First-principles data

With rev-vdW-DF2, we obtain for TiH(CH3)Cl2 adsorbed on Al-terminated γ-TiAl(110) a longest C-H bond length in the adsorbate of 1.12 Å, a longest Ti-Cl bond length in the adsorbate of 2.46 Å and an internal Ti-H bond length of the adsorbate of 1.85 Å. Calculations on Ta(CH3)Cl2 on Si-terminated TaSi2(10-12) with rev-vdW-DF2 (remark: the surface itself rearranges) yield a longest C-H bond length in the adsorbate of 1.12 Å and a longest Ta-Cl bond length in the adsorbate of 2.50 Å. Calculations on C2H6 adsorbed on W(110) with rev-vdW-DF2 yield a longest C-H bond length in the adsorbate of 1.11 Å and a C–C bond distance in the adsorbate of 1.52 Å.